Simulation summary

crystal & space group & method & remark & result \\
\hline
Ta$_{2}$Nb$_{3}$In & P4/mmm & r2SCAN & metallic, and in good metals electrons carry most of the heat & ratio of bulk to shear moduli (K/G) 3.03; speed of longitudinal sound waves 4.63 km/s; sound velocity v$_{T}$ (shear mode) 2.21 km/s; mean sound speed 2.49 km/s; Debye temperature T$_{D}$ 280 K; theoretical minimum κ$_{L}$ 0.72 W m-1 K-1 \\
CaPt2Ga2 & P4/nmm & r2SCAN & - & stiffness coefficient c$_{11}$ 138 GPa; stiffness coefficient c$_{12}$ 101 GPa; stiffness coefficient c$_{13}$ 108 GPa; stiffness coefficient c$_{33}$ 171 GPa; stiffness coefficient c$_{44}$ 40.4 GPa; stiffness coefficient c$_{66}$ 45.8 GPa \\